Calculated properties

formula, symmetry, case, measured, functional, remark, result
orthorhombic CrPt, "Pmma, #51", -3% (001) biaxial strain, "unstrained CrPt (P4/mmm): ordered moment = 2.2 μB (for Cr, neutron diffraction)", WC, -, D(E) averaged from about 0.4 eV below to about 0.4 eV above EF 0.925 states/eV per atom; maximum site-projected spin moment 1.835 Bohr magnetons
La6Cu2ZnAg3, I4mm, -, -, HSE06 hybrid DFT, -, D(E) averaged from about 0.4 eV below to about 0.4 eV above EF 0.804 states/eV per atom
tetragonal Ti2CrPt9, "P4/mmm, #123", -, -, TM, -, D(E) averaged from about 0.4 eV below to about 0.4 eV above EF 0.676 states/eV per atom; spin polarization near the Fermi level 40.53 %; maximum site-projected spin moment 3.130 Bohr magnetons
tetragonal BaCaMnCoO5, "I4/mmm, #139", uniaxial [001] strain of +2%, -, optPBE-vdW, -, D(E) averaged from about 0.4 eV below to about 0.4 eV above EF 0.492 states/eV per atom; spin polarization near the Fermi level -33.83 %; maximum site-projected spin moment 3.032 Bohr magnetons
rhombohedral MgVN2, "R-3m, #166", spin-restricted, -, HSE06 hybrid DFT, -, D(E) averaged from about 0.4 eV below to about 0.4 eV above EF 0.395 states/eV per atom
Hf3Ti2Se9Te, P3m1, -4.5% uniaxial strain along [11-20], -, HSE06+D3(BJ), "doubtful: the average over energy may be far from the value at the Fermi level itself, and can even change the other way", D(E) averaged from about 0.4 eV below to about 0.4 eV above EF 0.133 states/eV per atom
hexagonal ordered Hf0.5Zr0.5Sb0.5As0.5, "P-6m2, #187", -, -, mBEEF, -, D(E) averaged from about 0.4 eV below to about 0.4 eV above EF 0.273 states/eV per atom
cubic plutonium dodecaboride, "Fm-3m, #225", uniaxial [001] strain of +1%, -, HSE12s, -, D(E) averaged from about 0.4 eV below to about 0.4 eV above EF 0.109 states/eV per atom; spin polarization near the Fermi level 20.89 %; maximum site-projected spin moment 4.240 Bohr magnetons